| Formula | Symmetry | Case | Functional | Remark | Result |
|---|---|---|---|---|---|
| KAgGeS3 | P21 | - | r2SCAN meta-GGA | doubtful | hole conductivity effective mass (directional harmonic mean) 2.024 mₑ |
| ordered La2Hf0.5Ti1.5O7 | R-3m | -2.4% biaxial strain in the (0001) plane | DFT (PBE) | - | hole conductivity effective mass (directional harmonic mean) 0.669 mₑ; E_strain 16.48 meV atom⁻¹; mean in-plane stress (negative in compression) -8.295 GPa |
| Pb2ZrTiO6 | I4/m | - | DFT (PBEsol) | - | hole conductivity effective mass (directional harmonic mean) 0.655 mₑ |
| beta-germanium nitride | P6_3/m | -1.2% biaxial strain in the (0001) plane | DFT (PBEsol) | - | hole conductivity effective mass (directional harmonic mean) 1.758 mₑ; mean in-plane stress (negative in compression) -4.988 GPa |
| Si2GeO6 | C2 | - | rev-vdW-DF2 | doubtful | hole conductivity effective mass (directional harmonic mean) 3.185 mₑ |
| ordered SnSiTe2.25S0.75 | P1 | - | rVV10 | - | hole conductivity effective mass (directional harmonic mean) 0.687 mₑ |
| ordered Ga0.75Al0.25N | P3m1 | - | GLLB-SC | - | hole conductivity effective mass (directional harmonic mean) 0.613 mₑ |
| ZrSiO4 | I41/amd | +1.5% biaxial strain in the (001) plane | DFT (PBEsol) | - | hole conductivity effective mass (directional harmonic mean) 2.198 mₑ; E_strain 5.132 meV atom⁻¹; mean in-plane stress (negative in compression) 5.223 GPa |
| AlBaSiH | P3m1 | -0.5% biaxial strain in the (0001) plane | LDA (VWN) | - | hole conductivity effective mass (directional harmonic mean) 0.684 mₑ |
| ordered SrHf0.5Ti0.5O3 | P4/mmm | - | optB88-vdW | doubtful | hole conductivity effective mass (directional harmonic mean) 1.232 mₑ |
| ordered Ba0.5Sr0.5TiO3 | P4/mmm | - | TASK | doubtful | hole conductivity effective mass (directional harmonic mean) 1.038 mₑ |
| zirconium germanate | P4/nbm | - | TASK | doubtful | hole conductivity effective mass (directional harmonic mean) 2.014 mₑ |
| NbScBa2O6 | Pmm2 | - | DFT (PBE) | - | hole conductivity effective mass (directional harmonic mean) 1.636 mₑ |
| lithium thiogallate | R-3m | - | DFT (PBE) | - | hole conductivity effective mass (directional harmonic mean) 0.576 mₑ; Hill shear modulus 38.22 GPa; Hill-averaged Young's modulus 93.68 GPa; elastic stiffness c11 135.3 GPa; elastic stiffness c12 42.72 GPa |
| hexagonal GaInO3 | P6_3/mmc | +1% biaxial strain in the (0001) plane | rev-vdW-DF2 | - | hole conductivity effective mass (directional harmonic mean) 1.556 mₑ |
| GaIn4AlTe3Se3 | - | atomically thin sheet, +0.75% biaxial strain in its plane | r2SCAN meta-GGA | - | hole conductivity effective mass (directional harmonic mean) 2.450 mₑ; E_strain 0.879 meV atom⁻¹; mean in-plane stress (σxx + σyy)/2 (negative in compression) 0.539 N/m |
| PbSnBr4 | P2/m | +5.4% shear strain between [010] and [001] | SCAN | doubtful | hole conductivity effective mass (directional harmonic mean) 0.975 mₑ |
| Nb2TaK3O9 | Cmmm | - | DFT (PBEsol) | doubtful | hole conductivity effective mass (directional harmonic mean) 1.442 mₑ |
| ordered Hf0.25Ti0.75O2 | C2/m | +3% uniaxial strain along [010] | GFN1-xTB (tight binding) | - | hole conductivity effective mass (directional harmonic mean) 0.797 mₑ; E_strain 6.487 meV atom⁻¹; tension-positive uniaxial stress 6.872 GPa |
| ordered Cd0.25Mg0.75O | P-4m2 | - | DFT (PBE) | doubtful | hole conductivity effective mass (directional harmonic mean) 1.221 mₑ |
| SnCsClIBr | P4/mmm | -1.2% uniaxial strain along [100] | DFT (PBE) | - | hole conductivity effective mass (directional harmonic mean) 0.052 mₑ; tension-positive uniaxial stress -0.495 GPa |
| ordered Ge1.5Sn1.5N4 | R-3m | -1% biaxial strain in the (11-20) plane | DFT (PBEsol) | - | hole conductivity effective mass (directional harmonic mean) 0.681 mₑ; E_strain 3.512 meV atom⁻¹; mean in-plane stress (negative in compression) -4.644 GPa |
| ordered MgSn0.5Si0.5O3 | R3 | - | r2SCAN meta-GGA | doubtful | hole conductivity effective mass (directional harmonic mean) 2.086 mₑ |
| half-Heusler FeTaSb | - | -3% uniaxial strain along [110] | GLLB-SC | - | hole conductivity effective mass (directional harmonic mean) 1.016 mₑ |